Task: estimate the LDA result for an untwisted (0°) bilayer of HfSe₂ atop ZrSe₂ under in-plane interlayer translation from AbC AbC to AbC BcA (stacking written from the bottom layer up, anion sites capitalized, lattice mismatch fully accommodated by strain) (remark: not checked against measurements; rough, as the gap is nearly or fully closed; the LDA lacks long-range dispersion).
Answer: interlayer binding energy (in AbC AbC stacking) 14.65 meV/Å²

Task: estimate the LDA result for a 4-layer stack of InSe in AbbA BccB CaaC AbbA stacking (bottom-up stacking notation, uppercase anions) (remark: not checked against measurements; the LDA lacks long-range dispersion).
Answer: interlayer E_bind (per interface) 10.21 meV/Å^2

Task: estimate the LDA result for a bilayer of WSSe (Se-W-S from the bottom) on MoSSe (Se-Mo-S from the bottom) sliding from AbA BcB to AbA CaC stacking (sites lettered from the bottom, anions in capitals, strained to a common lattice) (remark: not checked against measurements; the LDA lacks long-range dispersion).
Answer: interlayer E_b (AbA CaC) 13.62 meV/Å^2

Task: estimate the LDA result for 6L-MoS₂ in the AbA-BcB-AbA-BcB-AbA-BcB configuration (bottom-up stacking notation, uppercase anions) (remark: not checked against measurements; the LDA lacks long-range dispersion).
Answer: interlayer E_bind (per interface) 12.55 meV/Å^2

Q: What does r2SCAN+rVV10 give for WSe₂ (4 ML, layer sequence AbA BcB CbC BcB) (bottom-up stacking notation, uppercase anions) (remark: not checked against measurements)?
A: The interlayer E_bind (per interface) is 22.25 meV/Å^2, the electrostatic potential of the top vacuum region relative to the bottom one is -48.5 mV and the out-of-plane 2D polarization (positive upward) is -0.429 pC/m.

Q: What does r2SCAN+rVV10 give for a stack of α-In2Se3-type Ga2Se3 (fourfold side up), α-In2Se3-type Ga2Se3 (fourfold side up) and α-In2Se3-type Ga2Se3 (fourfold side down) (bottom to top) in AcBbA BaCcB CaAbC stacking (bottom-up stacking notation, uppercase anions) (remark: not checked against measurements; rough, as the gap is nearly or fully closed)?
A: The interlayer E_bind (per interface) is 15.83 meV/Å^2, the electrostatic potential of the top vacuum region relative to the bottom one is 1147.8 mV and the out-of-plane 2D polarization (positive upward) is 10.163 pC/m.

Q: What does rev-vdW-DF2 give for a stack of two antiparallel SnSe₂ monolayers slipping from the AbC AcB to the AbC BaC stacking sequence (strain: -4% biaxial, stacking order: bottom → top, anions: uppercase) (remark: not checked against measurements; sensitive to the choice of valence shells)?
A: The binding energy per area between adjacent layers is 18.81 meV/Å^2, the sliding activation barrier E_a is 18.31 meV per unit cell, the sliding energy barrier per unit area is 1.557 meV/Å^2 and the max. interlayer shear stress is 369 MPa.

Task: estimate the LDA result for 3L MoSe₂/WSe₂/WSe₂ (bottom → top, AbA CaC AcA) (stacking written from the bottom layer up, anion sites capitalized, lattice mismatch fully accommodated by strain) (remark: not checked against measurements; the LDA lacks long-range dispersion).
Answer: interlayer E_bind (per interface) 13.12 meV/Å^2